Calculated properties

- amorphous InGaZnO_x (In/Ga/Zn molar ratio 2/1/2), O atom (bonded to 1 Ga and 3 Zn at 1.84 to 2.12 Å), defect-free, quenched sample 3: r2SCAN (remark: such values missed their lab check; a learned potential made the glass) quadrupole coupling C_Q of ¹⁷O -2.71 MHz, field-gradient asymmetry η 0.77
- Mo self-diffusion along the Σ13 (431)[-111] symmetric tilt grain boundary in bcc Mo: r2SCAN (remark: this method missed its lab check) activation energy including any defect formation (along [-111]) 2.72 eV, activation energy including any defect formation (along [2-57]) 2.72 eV, activation energy in the easiest direction minus the bulk's -1.70 eV
- thermal ALD of Ru on Ru(10-15) from Ru(CH2CHCHCH2)(PhEt), then O3, then H2, doses: 10 Pa for 2 s then 100 Pa for 10 s then 100 Pa for 10 s, with 5 s purges, PhEt: ethylbenzene: a mean-field microkinetic model on r2SCAN+rVV10//rev-vdW-DF2 (worse than guessing on published processes) (remark: this model missed its lab check; every site acts as a step edge in the model; the precursor already loosens a ligand as it lands; the model has no sink for the precursor's carbon, so any that stays limits growth; no growth of Ru; that may be false, as this functional puts deposition too far uphill) net Ru growth per cycle (100 °C) 0.00 atoms/nm²
- the gas-phase oxidative addition Ru(CO)3 + H2O → RuH(OH)(CO)3: r2SCAN-D4//ωB97X-D3(BJ) (remark: the same calculation in ωB97M-V missed its lab check on activation energies) activation enthalpy at 298 K (from separated reactants, singlet path) -27.0 kJ/mol